| crystal | case | method | remark | thermodynamically stable charge state for all Fermi levels in the gap of amorphous InGaZnO4 [e] |
|---|---|---|---|---|
| substitutional Al on the Ga site near the a-SiO2/a-InGaZnO4 interface, model 2 | z = 2.3 Å into amorphous InGaZnO4, with z = 0 at interface 1 | r2SCAN | one site in one model; shallow levels aren't counted | 0.00 |
| interstitial H near the interface of amorphous HfO2 on amorphous InGaZnO4 | 5.8 Å into the amorphous InGaZnO4 from interface 1, bonded to 1 O at charge +1, bonded to 1 Ga + 1 In + 1 Zn at charge -1 | TASK | one site in one model; shallow levels aren't counted | 1 |
| H_i near the a-Al2O3/a-InGaZnO4 interface | within amorphous InGaZnO4, 1.7 Å off interface 1, attached to 1 O in charge state q = +1, to 1 Ga and 1 In in charge state q = -1 | HISS | one site in one model; shallow levels aren't counted | 1 |